DFT results

According to DFT-r2SCAN, Hf3Ru3Ge2Si (P-62m) has an energy of formation of -0.9 eV/atom.
According to DFT-r2SCAN, Ga6Mg6Ca (Immm) has an energy of formation of -0.2 eV/atom.
At the DFT-r2SCAN level, Y2Sc3Sn4 (P21/c) shows an energy of formation of -0.8 eV/atom.
At the DFT-r2SCAN level, NaCuCd2F8 (Cmmm) shows an energy of formation of -2.3 eV/atom.
According to DFT-r2SCAN, LaNiRhGaAs (P4/nmm) has an energy of formation of -0.9 eV/atom.
At the DFT-r2SCAN level, Ti2HfGe (Cmcm) shows an energy of formation of -0.6 eV/atom.
According to DFT-r2SCAN, HfZn (Cmcm) has an energy of formation of -0.2 eV/atom.
At the r2SCAN+rVV10 level, SnBiKS3 (P21/m) shows an energy of formation of -0.8 eV/atom.
According to DFT-r2SCAN, Fe2NbHf3 (P4/mmm) has an energy of formation of 0.0 eV/atom.
At the DFT-r2SCAN level, AlIn3Au2Ca2 (Cm) shows an energy of formation of -0.6 eV/atom.
According to r2SCAN+rVV10, ZrPaI4 (Cm) has an energy of formation of -1.0 eV/atom.
According to DFT-r2SCAN, AlPd8V2 (C2/m) has an energy of formation of -0.4 eV/atom.